Computed values

Within a collision-limit estimate on ωB97M(2)//PBE0-D3(BJ), the gas-phase reaction Cr(Me-amd)3 → Cr(Me-amd)2 + Me-amd (Me-amd: N,N'-dimethylacetamidinato) (remark: not checked against measurements) is found to have a maximum possible log10 k∞ at 200 °C, k∞ in s⁻¹ of -12.9, a maximum possible log10 k∞ at 300 °C, k∞ in s⁻¹ of -7.2 and a maximum possible log10 k∞ at 400 °C, k∞ in s⁻¹ of -3.1.